Computed values

monoclinic HfO2 (P21/c), interstitial H next to interstitial H, net spin 1 μB at charge -1 and 0 μB at charge -2, in a metastable form at charge -2 by DFT (r2SCAN) (remark: one charge is never the lowest (negative U); the pair isn't bound at some charges; one vibration describes it poorly; the host also self-traps holes; such values missed their lab check) -> emission linewidth at 0 K for hole capture by the -2 charge state 0.44 eV